Calculated properties

Q: What does HSE06 on r²SCAN geometries give for an O atom (neighbours In at 2.19 Å (which has 5 O), In at 2.21 Å (5 O), In at 2.23 Å (5 O), In at 2.32 Å (6 O); 2.64 Å from the defect) at an O vacancy (charge +1; the missing O was bonded to 2 In and 1 Zn; nearest metals Zn at 1.9 Å, In at 2.0 Å, In at 2.0 Å, Ga at 3.3 Å and Zn at 3.6 Å) in amorphous InGaZnO4 generated with a cooling rate of 3 K/ps (remark: not checked against measurements; a learned potential made the glass; this form is never the stable one in HSE06)?
A: The A_iso(¹⁷O) is -116 MHz, the principal ¹⁷O HFCC (smallest in magnitude) is -101 MHz, the principal value of A(¹⁷O) with the second-largest magnitude is -102 MHz and the principal ¹⁷O HFCC (largest in magnitude) is -145 MHz.